Calculated properties

Pt3S4Se2 (P3m1)
functional: rev-vdW-DF2
second-order elastic constant C$_{44}$: 33.25 GPa
Voigt-Reuss-Hill Poisson ratio ν$_{VRH}$: 0.215

AlIn$_{6}$As$_{6}$Sb (No. 160)
functional: r2SCAN meta-GGA
second-order elastic constant C$_{44}$: 25.09 GPa
Voigt-Reuss-Hill Poisson ratio ν$_{VRH}$: 0.286
Vickers hardness (empirical model): 4.266 GPa
longitudinal sound velocity v$_{l}$ (polycrystalline): 4.200 km s⁻¹
S-wave velocity of the polycrystalline material: 2.299 km s⁻¹
Debye temperature Θ$_{D}$ from the average sound velocity: 249.7 K